First-principles data

crystal, case, method, remark, "ΔE_seg,FS from substitutional bulk Cu, minimum-energy site on either fracture surface, negative if bound [eV]"
Ru at the Σ3 (111)[1-10] symmetric tilt grain boundary in fcc Cu, one solute atom per 0.66 nm², r2SCAN, not checked against measurements, 0.14